Simulation summary

bare β-Si3N4(0001), Si atom (in H2ISi; bonded to 2 H and I, and to N of the surface) of reacted SiH2I2 (split into H2ISi (on N and Si) and I (on Si)), coverage 0.67 per nm² by r²SCAN on r²SCAN+rVV10 geometries (remark: the surface is metastable, as it has a lower form; other products may be lower) => Bader charge on Si in the ground state 2.61 e, final-state Bader charge of Si, including the core-hole charge 1.75 e, number of electrons gained by the adsorbate on core-hole formation from Bader analysis, which overestimates the charge transfer 0.43
Si(111), with one CH3 on each top Si atom, surface Si atom (bonded to Si, and to 3 O of the adsorbate; 2.8 Å below the adsorbate-free surface's top heavy atom) beside reacted RuO4 (split into HORu (with H from the slab, on C) and 3 × O (on Si)), coverage 0.87 per nm² by r²SCAN on r²SCAN+rVV10 geometries (remark: other products may be lower) => Bader charge on Si in the ground state 2.12 e, final-state Bader charge of Si, including the core-hole charge 2.05 e
amorphous SiO$_{2}$ with 4.1 OH groups/nm², Si atom (in CH5OSi; bonded to H, O and C, and to O of the surface) of the adsorbed product of the step O-SiHMe(OEt)* + H2O → O-SiHMe(OH)* + EtOH (earlier: SiHMe(OEt)2 binds at O-H and loses OEt as EtOH), coverage 0.69 × 10¹⁴ cm⁻² by r²SCAN on r²SCAN+rVV10 geometries (remark: one small patch, and a learned potential made the glass; the surface is metastable, as it has a lower form; the product may have lower forms) => Bader charge on Si in the ground state 2.98 e, final-state Bader charge of Si, including the core-hole charge 2.53 e, number of electrons gained by the adsorbate on core-hole formation from Bader analysis, which overestimates the charge transfer 0.23
4H-SiC (P63mc), Al on Si's site next to Cl on C's site, 4H polytype, charge +2, on the Si site with 4 C at 1.88 to 1.89 Å and the C site with 4 Si at 1.89 Å by DFT (r2SCAN) => Bader effective charge of an individual Si atom at a distance of 4.4 Å from the defect center 2.74 e